Relaxed structures from a DFT study of Se on S's site next to a vacancy of S in MoS2 (P63/mmc); 2H polytype, at the measured lattice

They can include metastable forms, forms that only their symmetry keeps from distorting, and reference structures, such as a clean host or a free molecule. Many lattices were held, and may come from another functional. Learned potentials proposed many of the starting structures, and made any amorphous part.

A supercell with the defect (40 Mo, 78 S and 1 Se atoms), relaxed in r2SCAN:
119
Lattice="12.676 0 0 1.5845 -2.7444 -12.324 1.5845 13.7222 0" pbc="T T T"
S 3.165 -1.835 -10.791
S 6.339 -1.832 -10.795
S 9.507 -1.829 -10.801
S 12.678 -1.83 -10.799
S 4.753 0.916 -10.796
S 7.922 0.915 -10.799
S 11.091 0.915 -10.8
S 14.261 0.914 -10.799
S 3.17 3.66 -10.799
S 6.338 3.66 -10.799
S 9.506 3.66 -10.799
S 12.676 3.66 -10.8
S 4.754 6.406 -10.798
S 7.92 6.406 -10.799
S 11.091 6.404 -10.8
S 14.263 6.406 -10.8
S 9.505 9.149 -10.8
S 12.678 9.15 -10.801
S 3.174 9.151 -10.797
S 6.333 9.151 -10.796
Mo 1.583 -0.914 -9.241
Mo 4.753 -0.915 -9.242
Mo 7.923 -0.914 -9.244
Mo 11.091 -0.914 -9.246
Mo 3.168 1.831 -9.244
Mo 6.339 1.831 -9.243
Mo 9.507 1.83 -9.245
Mo 12.676 1.83 -9.245
Mo 4.753 4.575 -9.244
Mo 7.922 4.575 -9.244
Mo 11.091 4.575 -9.245
Mo 14.261 4.576 -9.245
Mo 3.169 7.32 -9.243
Mo 6.337 7.32 -9.243
Mo 9.507 7.319 -9.245
Mo 12.676 7.319 -9.246
Mo 4.753 10.062 -9.235
Mo 7.922 10.062 -9.242
Mo 11.092 10.064 -9.246
Mo 14.261 10.064 -9.244
S 1.584 0.918 -7.689
S 4.753 0.917 -7.688
S 7.923 0.916 -7.688
S 11.091 0.916 -7.691
S 3.168 3.661 -7.689
S 6.338 3.661 -7.689
S 9.507 3.661 -7.69
S 12.676 3.661 -7.691
S 4.753 6.404 -7.688
S 7.923 6.405 -7.689
S 11.092 6.405 -7.69
S 14.259 6.405 -7.689
S 3.166 9.147 -7.685
S 6.34 9.147 -7.684
S 9.509 9.148 -7.689
S 12.675 9.149 -7.691
S 4.753 11.895 -7.686
S 7.924 11.893 -7.688
S 11.092 11.893 -7.69
S 14.258 11.894 -7.69
S 1.588 -0.923 -4.69
S 4.745 -0.944 -4.652
S 11.107 -0.943 -4.657
S 12.703 1.824 -4.655
S 4.767 10.086 -4.651
S 14.252 10.085 -4.653
S 7.928 -0.93 -4.631
S 3.144 1.82 -4.619
S 6.336 1.823 -4.636
S 9.511 1.826 -4.641
S 1.585 4.575 -4.622
S 4.747 4.572 -4.624
S 7.922 4.575 -4.626
S 11.102 4.572 -4.625
S 3.17 7.325 -4.63
S 6.34 7.325 -4.623
S 9.512 7.316 -4.618
S 12.677 7.327 -4.622
S 7.928 10.055 -4.622
S 11.094 10.059 -4.62
Mo 1.567 0.841 -3.123
Mo 4.747 0.884 -3.093
Mo 7.928 0.904 -3.085
Mo 11.115 0.896 -3.106
Mo 12.686 3.646 -3.073
Mo 3.16 3.662 -3.066
Mo 6.335 3.653 -3.076
Mo 9.513 3.653 -3.079
Mo 1.586 6.412 -3.072
Mo 4.754 6.409 -3.073
Mo 7.922 6.404 -3.068
Mo 11.099 6.402 -3.066
Mo 9.511 9.146 -3.063
Mo 3.171 9.182 -3.096
Mo 6.334 9.161 -3.07
Mo 12.686 9.163 -3.07
Mo 4.712 11.918 -3.125
Mo 7.92 11.883 -3.076
Mo 11.106 11.889 -3.074
Mo 14.308 11.919 -3.128
S 6.336 1.81 -1.537
S 9.526 1.812 -1.541
S 12.696 1.759 -1.546
S 1.581 4.58 -1.516
S 4.754 4.573 -1.519
S 7.924 4.564 -1.523
S 11.098 4.558 -1.519
S 3.171 7.347 -1.531
S 6.332 7.329 -1.516
S 9.51 7.313 -1.511
S 12.685 7.331 -1.514
S 1.629 10.132 -1.541
S 4.714 10.129 -1.541
S 7.921 10.064 -1.513
S 11.101 10.069 -1.512
S 6.283 12.794 -1.543
S 9.513 12.806 -1.523
S 12.751 12.812 -1.546
Se 3.13 1.746 -1.384
